ωB97X-V predicts that gaseous Ru(N(CH3)2)(Me-amd)(CO)2 (Me-amd: N,N'-dimethylacetamidinate) has a permanent dipole moment of 3.07 D.
rev-vdW-DF2 predicts that Al(CH3)2Cl(ad) → Al(CH3)2(ad) + Cl(ad) on Al/Ni-terminated NiAl(110) precovered with PF3 at 3.2 × 10¹⁴ cm⁻² (0.94 nm² cell) (remark: this method missed its lab check on clean surfaces' barriers; it may split as it lands; no saddle was found on the path) has an activation energy along the proposed path, from the adsorbed reactant of 0.12 eV.